When Te substituting for Br in PtBr2I2 [C2/m] (1 in 10) is calculated with r2SCAN+D3(BJ), the net magnetic moment of the simulation cell (spin only) is 1 Bohr magnetons and the largest local magnetic moment (spin contribution) is 0.501 Bohr magnetons.
We ran DFT-LDA on Si replacing N (site 2 of 5) in In3Ga2N5 [Cm] (1 in every 15 substituted) (remark: doubtful: the moment doesn't fit the electron count, so bands are partly filled on this k-mesh) and found that its net magnetic moment of the simulation cell (spin only) is 0.687 Bohr magnetons and its largest local magnetic moment (spin contribution) is 0.217 Bohr magnetons.
We ran r2SCAN+D3(BJ) on Se replacing Cl in Fr2SiCl6 [Fm-3m] (1 in every 24 substituted) and found that its net magnetic moment of the simulation cell (spin only) is 1 Bohr magnetons and its largest local magnetic moment (spin contribution) is 0.514 Bohr magnetons.
We ran B1WC on a neutral vacancy on the In sublattice (site 1 of 2) in In2GaAl3Sb6 [P3m1] (36 atoms per supercell) (remark: doubtful) and found that its net magnetic moment of the simulation cell (spin only) is 0.002 Bohr magnetons and its largest local magnetic moment (spin contribution) is 0.021 Bohr magnetons.
We ran GAM on a neutral vacancy on the F sublattice (site 3 of 3) in CsHPtF6 [C2] (36 atoms per supercell) and found that its net magnetic moment of the simulation cell (spin only) is 1 Bohr magnetons and its largest local magnetic moment (spin contribution) is 0.675 Bohr magnetons.
We ran GGA-PBEsol on a neutral K vacancy in KH2CoPO5 [Pmn21] (40-atom cell) and found that its net magnetic moment of the simulation cell (spin only) is 13 Bohr magnetons and its largest local magnetic moment (spin contribution) is 2.668 Bohr magnetons.
We ran GGA-PBEsol on Sb replacing Pb (site 1 of 3) in SrPb3Ti4O12 [Amm2] (1 in every 6 substituted) (remark: doubtful: the moment doesn't fit the electron count, so bands are partly filled on this k-mesh) and found that its net magnetic moment of the simulation cell (spin only) is 0.778 Bohr magnetons and its largest local magnetic moment (spin contribution) is 0.137 Bohr magnetons.
When a neutral vacancy on the K sublattice (3-fold site) in KSbO3-type potassium bismuthate (60 atoms per supercell) is calculated with GGA-PBEsol (remark: doubtful: the moment doesn't fit the electron count, so bands are partly filled on this k-mesh), the net magnetic moment of the simulation cell (spin only) is 0.766 Bohr magnetons and the largest local magnetic moment (spin contribution) is 0.035 Bohr magnetons.
We ran r2SCAN+D3(BJ) on Te substituting for Cl (2-fold site) in TaOCl2Br [C2/m] (1 in 12) and found that its net magnetic moment of the simulation cell (spin only) is 1 Bohr magnetons and its largest local magnetic moment (spin contribution) is 0.611 Bohr magnetons.
When a neutral In vacancy in Sc2In2GaN5 [R-3m] (30-atom cell) is calculated with BLYP (remark: doubtful: the moment doesn't fit the electron count, so bands are partly filled on this k-mesh), the net magnetic moment of the simulation cell (spin only) is 1.726 Bohr magnetons and the largest local magnetic moment (spin contribution) is 0.465 Bohr magnetons.
We ran r²SCAN on a neutral vacancy on the Sc sublattice in ScInGaN3 [Cc] (36 atoms per supercell) and found that its net magnetic moment of the simulation cell (spin only) is 3 Bohr magnetons and its largest local magnetic moment (spin contribution) is 0.675 Bohr magnetons.
When Ba replacing Fr in Fr2LiAlF6 [P-3m1] (1 in every 6 substituted) is calculated with GGA-PBEsol (remark: doubtful), the net magnetic moment of the simulation cell (spin only) is 0.481 Bohr magnetons and the largest local magnetic moment (spin contribution) is 0.028 Bohr magnetons.